Simulation summary

aluminum (space group Fm-3m, No. 225), (111) facet, 9.3 Å film | WC | workfunction 4.07 eV [observed: work function 4.23 eV (single crystal, (111) face, photoelectric threshold)]
ordered PdGe0.5Si0.5 (space group Pmn21, No. 31), (100) facet, 7.0 Å film | PBEsol | workfunction 4.63 eV
cobalt nickel arsenide CoNiAs2 (space group Pnnm, No. 58), (010) facet, 12.5 Å film | PBEsol | workfunction 4.80 eV
HfZrSn2Se8, sheet | MS2 | workfunction 5.96 eV
MoPt2 intermetallic, thin film exposing the (001) face, about 12 Å thick, with Pd for the outermost Pt | optB88-vdW | workfunction 5.34 eV
Fe2P-type palladium silicide, (10-10) facet, 5.6 Å film | PBEsol | workfunction 4.76 eV [observed: Pd2Si (P-62m): work function 5.1 eV]
NiW intermetallic, thin film exposing the (110) face, about 9 Å thick, with Mn for the outermost W | PBE | workfunction 4.32 eV
TiHfCN (space group R3m, No. 160), (11-20) facet, 4.7 Å film | PBEsol | workfunction 3.31 eV